First-principles data

At the PBEsol+D3(BJ) level, NaMgHBr2 (Pmmm, no. 47) shows a hole mass (harmonic mean over directions) of 1.064 m_e.
Experimentally, unstrained SiC (6H, P63mc) has a hole mass of 1 m_e (single overall value). According to revTPSS, 15R-SiC (R3m) (+2.4% biaxial strain in the (0001) plane) has a hole mass (harmonic mean over directions) of 0.513 m_e, an energy relative to the unstrained cell of 20.74 meV/atom and a mean in-plane stress, positive in tension of 13.03 GPa.
According to PBE+D3(BJ), GaAlBN3 (P63mc) has a hole mass (harmonic mean over directions) of 0.530 m_e.
According to DFT (PBEsol), Sc2Al3B3N8 (Pm) (at 4 GPa) has a hole mass (harmonic mean over directions) of 1.331 m_e.
At the GFN1-xTB (tight binding) level, TiGeSi4N8 (F-43m, no. 216) (remark: doubtful) shows a hole mass (harmonic mean over directions) of 1.363 m_e.
At the DFT (PBE) level, zirconium titanate (ZrTiO4) (P21/m, no. 11) (at 5 GPa) (remark: doubtful) shows a hole mass (harmonic mean over directions) of 2.381 m_e.
At the DFT-LDA level, ScIn2Ga3N6 (P31m, no. 157) (remark: doubtful) shows a hole mass (harmonic mean over directions) of 2.433 m_e.
At the r2SCAN meta-GGA level, YSc2Al3N6 (C2/m, no. 12) (+2% biaxial strain in the (001) plane, other dimensions held) shows a hole mass (harmonic mean over directions) of 0.476 m_e.
At the DFT (PBEsol) level, AuSbMo2O8 (P2, no. 3) shows a hole mass (harmonic mean over directions) of 1.244 m_e.
At the revPBE level, BiPb2TaO6 (Fm-3m, no. 225) shows a hole mass (harmonic mean over directions) of 0.345 m_e.
According to r2SCAN meta-GGA, Hf3TiS8 (P2/m) has a hole mass (harmonic mean over directions) of 0.594 m_e.
At the DFT-LDA level, Hf3TiO8 (Amm2, no. 38) (remark: doubtful) shows a hole mass (harmonic mean over directions) of 1.441 m_e.